Within r²SCAN+rVV10, the etch step (*Ge)(*GeH)2GeH + H2O(g) → (*GeH)2GeH(OH) + *GeH (H2O breaking the Ge-Ge back bond) on Ge(110), with one H on each top Ge atom (1.36 nm² cell) (remark: the saddle covers only a later part of the step) is found to have a Ge-O distance at the transition state (a bond that the reaction forms) of 1.92 Å, a Ge-H distance at the transition state (a bond that the reaction forms) of 1.84 Å, a scissile O–H bond length in the transition structure of 1.19 Å, a TS bond distance of the Ge–Ge bond cleaved in the reaction of 3.82 Å and a lower bound on the imaginary frequency of the transition state of 528 cm^-1.